Task: estimate the rev-vdW-DF2//r²SCAN+rVV10 result for the reaction O-SiH2(NHtBu)* + MeOH → O-SiH2(OMe)* + tBuNH2 (co-reactant's ligand exchange; following O-H* + SiH2(NHtBu)2 → O-SiH2(NHtBu)* + tBuNH2; the grafted Si is bonded to one O of the surface) on (101)-oriented alpha-cristobalite SiO2 with a silanol number of 4.9 OH/nm2 (all single silanols) (in-plane supercell area of 1.63 nm²) (remark: r2SCAN+rVV10 missed its lab check on barriers; a higher saddle may lie on the way; the saddle covers only part of the step).
Answer: activation barrier (from the adsorbed state) 0.59 eV, transition-state energy (relative to the separated reactants) -0.22 eV and overall barrier (largest rise from any state to a later one, desorption included) 0.70 eV

Q: What does r²SCAN + defect scattering theory give for substitutional H (H_Si) in the off-centre configuration in ZrSi2 [Cmcm] (4c silicon site, first neighbor another silicon atom 2.60 Å away) (remark: not checked against measurements; another form may be the real one)?
A: The residual resistivity in the dilute limit (along a) is 13.9 μΩ cm per at.%.

Task: estimate the HSE06-D3(BJ)//r²SCAN+rVV10 result for the reaction Hf(CH3CN)* + 4 F* → Hf vacancy + HfF4(CH3CN)(g) at a top Hf atom (originally bonded to 6 F; already out on the surface, 6.3 Å from its lattice site) on fluorinated monoclinic HfO2(-111) surface at a F coverage of 18.3 nm⁻² (with surface reconstruction, 1.31 nm² surface cell) (remark: not checked against measurements; the surface has many rebuilt forms, and lower ones may exist; the surface is metastable, as it has a lower form).
Answer: desorption energy of the etch product 2.82 eV

Q: What does r²SCAN ΔSCF on r²SCAN+rVV10 geometries give for an S atom (in O2S; bonded to 2 O) of reacted SO2 (inserted into a surface Si-Si bond) on Si(100)-(2×1) with every dimer capped by one OH and one H, the OH groups aligned on one side of the row (surface coverage 0.85 nm⁻²) (remark: not checked against measurements; the surface is metastable, as it has a lower form; other products may be lower; less sure, as electrons probably drifted into a level that the hole pulls down)?
A: The core-level S 2p3/2 binding-energy shift (relative to S bonded to 2 O in gaseous SO2) is -5.42 eV and the final-state (screening) part of the S 2p3/2 shift (relative to S bonded to 2 O in gaseous SO2) is -3.10 eV.

Q: What does binary-encounter-Bethe (BEB) theory on G0W0 levels//ωB97X-D3(BJ) give for gaseous ZnCl2(thf) (name: dichloro(tetrahydrofuran)zinc) (remark: not checked against measurements)?
A: The electron energy at the peak of the ionization cross section is 80 eV.

Q: What does PBE0-D3(BJ)//ωB97X-D3(BJ) give for the reactant complex of the gas-phase silylation Mo(N(CH3)2)4 + SiH2Cl2 → Mo(N(CH3)2)3(SiHCl2) + HN(CH3)2 (singlet) (remark: not checked against measurements)?
A: The enthalpy at 298 K relative to the separated reactants is -17.8 kJ/mol.

Q: What does r²SCAN+rVV10 give for the etch step (*Ge)(*Si)(*SiCl)GeCl + Cl(g) → (*Si)(*SiCl)GeCl2 + *Ge• (Cl• breaking the Ge-Ge back bond) on Si0.5Ge0.5(100)-(2×1) slab with every dimer atom bonded to a single Cl (at a site where one Ge atom starts bonded to Cl at 2.16, Si at 2.41, Si at 2.47, Ge at 2.44 Å, 1.22 nm² cell) (remark: this method missed its lab check on barriers; its electronic state is in doubt; one random arrangement of the alloy; other bonds change too; semilocal DFT tends to lower or remove radicals' barriers; the saddle may be that of another motion; without the halogen atom's spin-orbit coupling)?
A: The transition-state energy (relative to the separated reactants) is -0.29 eV.

Task: estimate the rev-vdW-DF2 result for the reaction Rh(cod)(Cp)* + O* → Rh(cyclo[CCHCHCHCH])(cod)* + OH* on Rh(211) precovered with 7.9 O per nm² (1.78 nm² cell, cod: 1,5-cyclooctadiene) (remark: the layer rearranges into a higher form than its reference, and a lower one may exist).
Answer: C-H distance in the transition state (breaking bond) 1.37 Å, H-O distance in the transition state (forming bond) 1.32 Å, magnitude of the transition state's imaginary frequency (rigid slab) 1509 cm-1, net Bader charge on the adsorbate in the transition state -0.23 e and zero-point correction to the forward barrier -0.13 eV

Task: estimate the HSE06 result for iron on the zirconium site (Fe_Zr) in monoclinic ZrO2 [P2_1/c] (net spin moment: 6 μB for charge +2, 5 μB for charge +1) (remark: the host also self-traps holes; from an extrapolated curve; such barriers missed their lab check, and real ones can be far lower).
Answer: Marcus capture barrier (hole capture at charge +1) 0.11 eV

Q: What does r²SCAN give for Ge substituting for Al at the Al core of a 30° Shockley partial in AlSb [F-43m] (Burgers vector 1/6⟨112⟩, line along ⟨110⟩, glide plane (111), core structure: glide set, with its core atoms paired along the line, one defect per 17.5 Å of line)?
A: The distance from Ge to its nearest atom (at the core, charge +1) is 2.62 Å, the Löwdin charge of Ge (at the core, charge +1) is -0.11 e, the distance of its best site from the core's centre (charge +1) is 0.6 Å and the excess Voronoi volume of its best site in the clean core (charge +1) is -3.7 %.

Q: What does PBEsol on HSE06 geometries give for selenium on the nitrogen site (Se_N) in wurtzite AlN [P6_3mc] (charge 0, spin 1/2, about Cs symmetry, nucleus: Al with 4 N at 1.90 to 1.92 Å and 1 Al at 2.64 Å, 2.64 Å from the atom with the most spin, mean of 2 alike) (remark: the isotropic part lacks core polarization)?
A: The isotropic ²⁷Al hyperfine coupling a is 19.4 MHz and the axial ²⁷Al hyperfine coupling b (A∥ = a + 2b) is 7.38 MHz.

Q: What does HSE06 on r²SCAN+rVV10 geometries give for ZrSSe stacked AbC BaC on a ZrSe2 layer, its Se side down and S side up (Se-Zr-S) (bottom-up stacking notation, uppercase anions, strained into a commensurate 1×1 cell) (remark: not checked against measurements)?
A: The calculated band gap is 1.08 eV.

Task: estimate the LAK on r²SCAN geometries result for an O atom (bonded to 3 Ga; 3.95 Å from the defect) at an O vacancy (charge 0; the missing O was bonded to 3 Ga; nearest metals Ga at 1.4 Å, Ga at 1.9 Å, Ga at 2.3 Å, In at 3.4 Å and Ga at 3.7 Å) in amorphous In-Ga oxide (In:Ga = 1:1) (remark: such values missed their lab check; a learned potential made the glass).
Answer: quadrupole coupling C_Q of ¹⁷O 5.85 MHz

Q: What does DD-PBE0 on HSE06 geometries give for vanadium on the titanium site in anatase TiO2 (charge -1, spin 1, about C2v symmetry, nucleus: Ti with 6 O at 1.93 to 2.01 Å, 3.0 Å from the atom with the most spin, mean of 2 alike)?
A: The net spin on the atom (in its Voronoi cell) is 0.009 electrons.

Task: estimate the transition-state theory with Eckart tunneling on PBE0-D3(BJ)//ωB97X-D3(BJ) result for the gas-phase reaction Ru(cyclo[CHCHCHCHN])(EtCp) + Si(OH)3(Si(OH)3) → Ru(cyclo[CHCHCHCHN])(Si(OH)3) + Si(OH)3(cyclo[C(CH2CH3)CHCHCHCH]) (second reactant: a molecular model of an oxygen vacancy, which is an Si-Si bond; surface modeled: silica) (remark: not checked against measurements; in ωB97M-V at 300 °C it's limited by the products' separation, so only an upper bound; the new group bends back onto the metal, which a surface may not allow).
Answer: log10 of the rate constant in cm³ molecule⁻¹ s⁻¹ (100 °C, high-pressure limit) -49.5, log10 of the rate constant in cm³ molecule⁻¹ s⁻¹ (200 °C, high-pressure limit) -40.8, log10 of the rate constant in cm³ molecule⁻¹ s⁻¹ (300 °C, high-pressure limit) -35.2 and log10 of the rate constant in cm³ molecule⁻¹ s⁻¹ (400 °C, high-pressure limit) -31.2

Q: What does r²SCAN+rVV10 give for a C atom (in C9H21O3Ti; bonded to 3 H and C; one of 6 alike) of reacted Ti(OiPr)4 (split into C9H21O3Ti (on Mo and O) and C3H7O (on Mo)) on Mo(110) with half a monolayer of O adsorbed at three-fold hollows in a (2×1) pattern (surface coverage 0.55 nm⁻²) (remark: other products may be lower)?
A: The bond length C-H is 1.09 Å, the bond length C-C is 1.51 Å and the height above the adsorbate-free surface's top heavy atom is 2.8 Å.

Task: estimate the RPBE//rev-vdW-DF2 result for the reaction RuF5* → RuF4* + F* on Ru(0001) precovered with 13.8 Al per nm² (1.02 nm² cell) (remark: further bonds break past the saddle).
Answer: energy of the transition state relative to the gas-phase reactant -5.30 eV and energy of the transition state less that on the clean surface, both relative to the gas -2.74 eV

Task: estimate the r²SCAN result for Mg on Si's site next to P on C's site in 4H-SiC [P63mc] (4H polytype, charge 0, Cs but nearly C3v symmetry, local vibrational mode: the highest of 4, mostly of atoms other than the defect's Mg) (remark: may lie within the host's longitudinal optical band).
Answer: harmonic wavenumber 970 cm-1

Q: What does HSE06 on r²SCAN geometries give for an O atom (bonded to 3 In and 1 Zn; to 4 In without the defect; 3.85 Å from the defect) at an O vacancy holding two H (charge +2; as one H on metal and a hydroxyl; the missing O was bonded to 3 In and 1 Ga; nearest metals Ga at 1.8 Å, In at 2.2 Å, In at 2.5 Å, In at 2.8 Å and In at 3.6 Å) in a-InGaZnO (In:Ga:Zn = 10:1:1) (remark: such values missed their lab check; a learned potential made the glass; includes a lasting rearrangement of the glass)?
A: The quadrupole coupling C_Q of ¹⁷O is -2.29 MHz.

Task: estimate the LAK with a full core hole on r²SCAN geometries result for an O atom (neighbours Ga at 1.82 Å (which has 4 O), Ga at 1.84 Å (4 O), In at 2.25 Å (6 O)) in a-InGaZnO (In:Ga:Zn = 2:3:1) (quenched, defect-free, sample ID 3, 1 eV broadening applied, energy calibrant: measured ZnO peak) (remark: such values missed their lab check; a learned potential made the glass).
Answer: onset of the O K-edge absorption (where the cross-section reaches 0.25 Mb) 532.44 eV, centroid of the O K-edge absorption (over 528 to 548 eV) 538.57 eV, peak energy of the O K-edge absorption (1st of 2 peaks) 535.1 eV and peak energy of the O K-edge absorption (2nd of 2 peaks) 537.9 eV

Q: What does r²SCAN give for an O atom (bonded to 1 Ga and 2 Zn; 3.90 Å from the defect) at interstitial H (charge +1; as a hydroxyl; nearest metals Ga at 2.4 Å, Ga at 2.4 Å, Zn at 2.5 Å, Zn at 2.6 Å and Zn at 2.9 Å) in a-GaZnO (Ga:Zn = 1:1) (remark: not checked against measurements; a learned potential made the glass; without the cell's charged background, about 0.2 eV higher per unit of positive charge; with the core hole its sign may differ)?
A: The initial-state O 1s binding-energy shift (relative to its element's mean in the defect-free film) is -0.29 eV and the initial-state O 1s binding-energy shift (relative to the same atom without the defect) is -0.07 eV.

Task: estimate the PBE0-D3(BJ) on a saddle from the learned potential OrbMol-v2 result for the gas-phase protolysis Pt(CH3)3Cp + HCl → Pt(CH3)3Cl + CpH (remark: not checked against measurements; DFT didn't confirm this saddle).
Answer: transition-state electronic energy relative to the separated reactants (singlet path) 33.1 kJ/mol

Q: What does HSE06 give for iridium at an interstitial site (Ir_i) in wurtzite GaN [P6_3mc] (charge +2, spin 1/2, about Cs symmetry, nucleus: Ir with 3 N at 1.74 to 2.18 Å and 4 Ga at 2.33 to 2.73 Å, part of the defect and with the most spin) (remark: transition-metal guests' couplings missed their lab check; this charge is never the stable one; much of the isotropic part may be the PAW potential's error; the PAW potential made test molecules' isotropic parts too large; the orbital term is left out, and may be large; the isotropic part lacks core polarization; in a test radical the isotropic part was over 25% off the all-electron value)?
A: The principal ¹⁹³Ir hyperfine value (smallest in size) is 14.4 MHz, the principal ¹⁹³Ir hyperfine value (middle in size) is -15.7 MHz and the principal ¹⁹³Ir hyperfine value (largest in size) is -55.5 MHz.

Q: What does r²SCAN+rVV10//rev-vdW-DF2 give for the reaction Ir(acac)(CO)2* → Ir(CH3C(O)CHC(CH2)O)(CO)2* + H* on Ir(100) (acac: acetylacetonate) (remark: the same calculation in rev-vdW-DF2 missed its lab check; it probably has a faster way to split)?
A: The activation barrier from the adsorbed reactant is 0.52 eV and the energy of the transition state relative to the gas-phase reactant is -3.58 eV.